Calculated properties

| Formula | System | Functional | Remark | Chemical shift of the O K absorption edge onset vs. the same atom with the defect absent [eV] | Shift of the intensity-weighted mean energy of the O K-edge absorption vs. the same atom with the defect absent [eV] |
|---|---|---|---|---|---|
| am-InGaZnO4 | O atom (of a hydroxyl; neighbours Ga at 1.95 Å (which has 4 O), In at 2.24 Å (6 O), In at 2.57 Å (5 O); H at 0.969 Å; 0.97 Å from the defect) at interstitial H (charge +1; as a hydroxyl; nearest metals Ga at 2.5 Å, In at 2.6 Å, In at 2.8 Å, Zn at 2.8 Å and Ga at 2.8 Å) | r2SCAN with a full core hole | such values missed their lab check; a learned potential made the glass | 2.17 | 0.81 |